Computed values

Compound, Symmetry, System, Theory, Remark, Result
"hydroxylated w-ZnO(10-10) (3.0 terminal OH, 3.0 bridging OH and 3.0 H2O per nm²)", -, "reaction O-H* + WF6 → O-WF5* + HF (first ligand exchange), surface supercell of 1.34 nm²", HSE06-D3(BJ)//r2SCAN+rVV10, not checked against measurements; other bonds change too, "binding energy before reaction (negative if bound) -1.80 eV; reaction energy after desorption of the gaseous product, relative to the separated reactants -0.83 eV; pre-desorption reaction energy, from separated reactants to adsorbed products -1.39 eV; desorption energy E_des (gaseous product) 0.56 eV"
V_O–H complex near the a-Al2O3/1L-WSe2 interface, -, "depth in a-Al2O3 = 1.7 Å, relative to interface 1", r2SCAN+rVV10, one site in one model; not checked against measurements, "binding energy of H relative to a free H atom (positive if bound), charge state +1 before and after binding 3.71 eV; Eb (>0 bound, free H atom reference) with EF at the VBM of ML WSe2 3.60 eV; energy to remove the bound H as a free atom, with EF at mid-gap in monolayer WSe2 2.89 eV; binding energy (positive if bound) relative to a free H atom, Fermi level at the CBM of monolayer WSe2 2.19 eV"
hexagonal ZrB2, P6/mmm, "Au diffusing by the vacancy mechanism, occupying the Zr lattice site, associated with a missing Zr atom", RPBE on r2SCAN geometries, not checked against measurements; may not be converged with the cell's size, impurity–vacancy binding energy (positive if attractive) 0.58 eV
O interstitial near the Si(001) interface with Si2N2O, -, "4.4 Å into amorphous Si2N2O from interface 1, bonded to 2 Si at charge 0 and to 3 Si at charge -2, EF at the Si VBM, O2 molecule reference", hybrid DFT (HSE06), one site in one model; not checked against measurements, "formation energy, charge state -1 0.89 eV"